Computed values

When MgMnSnS$_{4}$ (#74) is calculated with DFT (r2SCAN), the magnetic moment per atom is 0.00 Bohr magnetons per atom. We ran DFT (r2SCAN) on Na6(AsF6)F6 (P-1) and found that its calculated E$_{g}$ is 0.95 eV. When CsAgCu2Se2 (C2/m) is calculated with r2SCAN+rVV10 shifted to the HSE06 gap, the zero-frequency electronic refractive index is 2.25, the ε$_{∞}$ is 5.07, the real refractive index (589 nm) is 2.45, the birefringence Δn at long wavelengths is 0.173, the birefringence at 589 nm is 0.348 and the direct absorption edge (α = 1 μm⁻¹) is 2.68 eV. When Sc$_{6}$InGa$_{5}$ (#71) is calculated with DFT (r2SCAN), the Ga 4s electron count per atom (filled states) is 1.2, the Ga 4s-band center vs. E$_{F}$ (occupied states) is -6.79 eV, the Ga 4p electron count per atom (filled states) is 2.4 and the Ga 4p-band center vs. E$_{F}$ (occupied states) is -2.76 eV.